Simulation summary

* monoclinic Zn2(O2)(SeO4)2 [P2_1/c]: DFT-r2SCAN pressure derivative of the band gap -23.9 meV/GPa, calculated band gap volume deformation potential 0.49 eV, calculated slope of the minimum direct gap vs. ln(V/V_0) -0.36 eV, volume dependence of the magnetic moment, ∂ln m/∂ln V 0.00, hydrostatic bulk modulus 20.5 GPa